Compound & Method & Remark & Result \\
\hline
amorphous Al68Sr32 oxynitride with 21% N & r2SCAN+rVV10 & a learned potential made the glass & dens. 3.570 g/cm³; Young modulus 105 GPa; average cation coordination 4.87; average distance between bonded atoms 2.150 angstrom; ΔEf -2.79 eV per atom \\
amorphous Fe60Si20Ta10Zr10 & r²SCAN & a learned potential made the glass & dens. 8.115 g/cm³; mean coordination number 12.3; average distance between bonded atoms 2.676 angstrom; ΔEf -0.113 eV per atom \\